Calculated properties

Q: What does r²SCAN ΔSCF give for a Ge–C defect pair (Ge_Al–C_N) in aluminum nitride (charge 0, atom: C with 1 Ge at 1.85 Å and 3 Al at 1.92 to 1.94 Å, part of the defect) (remark: such values missed their lab check)?
A: The C 1s XPS chemical shift vs. C on the N site (q = -1) is 1.49 eV, the initial-state C 1s binding-energy shift with respect to the C_N defect with charge -1 is 1.51 eV and the C 1s XPS shift due to final-state effects (referenced to carbon substituting for nitrogen in the -1 charge state) is -0.02 eV.

Task: estimate the PBEsol ΔSCF on r²SCAN+rVV10 geometries result for a C atom (bonded to 2 H, N and C; one of 4 alike) of intact adsorbed Hf(NEtMe)4 on bare CoSi2(111), ending in a Si-Co-Si trilayer (coverage 0.91 per nm²) (remark: not checked against measurements; the hole is probably overscreened in this small cell; a charge-transfer final state, so the main line may lie higher).
Answer: core-level C 1s binding-energy shift (relative to C bonded to 2 H, N and C in gaseous Hf(NEtMe)4, after adding the adsorbate-free surface's work function) 0.67 eV

Task: estimate the r²SCAN ΔSCF on r²SCAN+rVV10 geometries result for a C atom (in C9H15Pt; bonded to 3 H and Pt; C-Pt 2.05 Å) of the adsorbed product of the step Pt(MeCp)Me3 → C9H15Pt* + H* (Pt(MeCp)Me3 dissociates at a C-H bond of the ring's methyl) on bare Ir(111) (coverage 0.98 per nm²) (remark: not checked against measurements; the product may have lower forms; a charge-transfer final state, so the main line may lie higher).
Answer: C 1s core-level shift (CLS) referenced to C bonded to 3 H and Pt in a free MeCpPtMe3 molecule, with the adsorbate-free substrate's work function added 0.35 eV and final-state (screening) part of the C 1s shift (relative to C bonded to 3 H and Pt in gaseous Pt(MeCp)Me3, after adding the adsorbate-free surface's work function) -1.90 eV

Task: estimate the r²SCAN ΔSCF on r²SCAN+rVV10 geometries result for a C atom (bonded to 3 H and N; C-N 1.40 Å; one of 3 alike) of intact adsorbed Al(NMe2)3 on Ru(0001), with a quarter layer of O in hcp hollows (2×2) (coverage 0.99 per nm²) (remark: not checked against measurements).
Answer: core-level C 1s binding-energy shift (relative to C bonded to 3 H and N in gaseous Al(NMe2)3, after adding the adsorbate-free surface's work function) -0.83 eV, initial-state part of the C 1s shift (relative to C bonded to 3 H and N in gaseous Al(NMe2)3, after adding the adsorbate-free surface's work function) 1.93 eV and final-state (screening) part of the C 1s shift (relative to C bonded to 3 H and N in gaseous Al(NMe2)3, after adding the adsorbate-free surface's work function) -2.76 eV